[r2SCAN meta-GGA] LiHoCdP2 (P-3m1): ρ_calc = 5.72 g/cm3, formation energy ΔE_cp relative to the most competing phases = 50 meV/atom
[r²SCAN+rVV10] La2V5Sb3 (R3m): ρ_calc = 6.70 g/cm3, cohesive energy (E_coh) = 4.83 eV/atom, density of states at the Fermi level = 0.432 per eV per atom
[r2SCAN meta-GGA] Lu2MoO5 (P4/m): ρ_calc = 8.69 g/cm3, formation energy ΔE_cp relative to the most competing phases = 37 meV/atom, cohesive energy (E_coh) = 6.75 eV/atom
[r2SCAN meta-GGA] Sr3PtN2S2 (Cm): ρ_calc = 4.43 g/cm3, formation energy ΔE_cp relative to the most competing phases = 95 meV/atom, cohesive energy (E_coh) = 4.77 eV/atom, density of states at the Fermi level = 0.07 per eV per atom
[r²SCAN+U+rVV10] InCrBr7 (P-1): ρ_calc = 4.58 g/cm3, formation energy ΔE_cp relative to the most competing phases = 11 meV/atom
[r2SCAN meta-GGA] CuSc2O3(TeO3) (P2_1/c): ρ_calc = 5.01 g/cm3, formation energy ΔE_cp relative to the most competing phases = 77 meV/atom, cohesive energy (E_coh) = 5.48 eV/atom
[r²SCAN+rVV10] LaAu3S3 (P2/c): ρ_calc = 7.79 g/cm3, cohesive energy (E_coh) = 4.45 eV/atom
[r²SCAN+rVV10] Er(OH)Se (C2/m): ρ_calc = 7.00 g/cm3, formation energy ΔE_cp relative to the most competing phases = -18 meV/atom
[r²SCAN+U] Nb2VO5 (P1): ρ_calc = 5.65 g/cm3
[rev-vdW-DF2] AcInTeSe (I-4m2): ρ_calc = 6.40 g/cm3, formation energy ΔE_cp relative to the most competing phases = 143 meV/atom
[r²SCAN+rVV10] Sb2Te2S (R-3m): ρ_calc = 5.88 g/cm3, formation energy ΔE_cp relative to the most competing phases = 2 meV/atom, cohesive energy (E_coh) = 2.92 eV/atom
[r²SCAN+U] MnMoO4 (manganese(II) molybdate) (P-42_1m): ρ_calc = 5.48 g/cm3, density of states at the Fermi level = 0.012 per eV per atom [lab value: MnMoO4 (α, C2/m): density 4.05 g/cm³ (297 K, pycnometry)]
[r2SCAN meta-GGA] YGe2N3 (P6_322): ρ_calc = 5.43 g/cm3, cohesive energy (E_coh) = 5.07 eV/atom
[r2SCAN meta-GGA] Y9C (Cmcm): ρ_calc = 4.41 g/cm3, formation energy ΔE_cp relative to the most competing phases = 23 meV/atom, cohesive energy (E_coh) = 4.57 eV/atom, density of states at the Fermi level = 0.67 per eV per atom
[r2SCAN meta-GGA] PtTi2O6 (P4_2/mnm): ρ_calc = 6.73 g/cm3, formation energy ΔE_cp relative to the most competing phases = 25 meV/atom, cohesive energy (E_coh) = 5.97 eV/atom
[r²SCAN+rVV10] BaPdSc2O6 (Cmcm): ρ_calc = 5.02 g/cm3, formation energy ΔE_cp relative to the most competing phases = 74 meV/atom, cohesive energy (E_coh) = 5.96 eV/atom
[r2SCAN meta-GGA] MgInF5 (C2/c): ρ_calc = 4.25 g/cm3, formation energy ΔE_cp relative to the most competing phases = 21 meV/atom, cohesive energy (E_coh) = 4.44 eV/atom
[r²SCAN+rVV10] Zn9Be2Mn2As2Te10 (P3m1): ρ_calc = 5.56 g/cm3, formation energy ΔE_cp relative to the most competing phases = 47 meV/atom, cohesive energy (E_coh) = 2.89 eV/atom
[r2SCAN meta-GGA] In2AlN2 (Pmc21): ρ_calc = 6.10 g/cm3, formation energy ΔE_cp relative to the most competing phases = 48 meV/atom, cohesive energy (E_coh) = 4.24 eV/atom, density of states at the Fermi level = 0.08 per eV per atom
[r²SCAN+rVV10] PtMoS4 (P6_3/mmc): ρ_calc = 6.11 g/cm3, formation energy ΔE_cp relative to the most competing phases = 88 meV/atom, cohesive energy (E_coh) = 4.70 eV/atom
[r²SCAN+rVV10] BiSb2Se5 (P2_1/m): ρ_calc = 6.28 g/cm3, formation energy ΔE_cp relative to the most competing phases = 22 meV/atom, cohesive energy (E_coh) = 3.00 eV/atom
[r²SCAN+rVV10] V3PdSb3 (Cm): ρ_calc = 7.25 g/cm3, cohesive energy (E_coh) = 4.20 eV/atom, density of states at the Fermi level = 0.447 per eV per atom
[r²SCAN+rVV10] FeGeS2 (P-4): ρ_calc = 3.90 g/cm3, formation energy ΔE_cp relative to the most competing phases = 56 meV/atom, cohesive energy (E_coh) = 4.16 eV/atom, density of states at the Fermi level = 0.14 per eV per atom
[r²SCAN+rVV10] Pd2HfTaSe6 (Cm), no spin: ρ_calc = 7.65 g/cm3, cohesive energy (E_coh) = 4.85 eV/atom, density of states at the Fermi level = 0.442 per eV per atom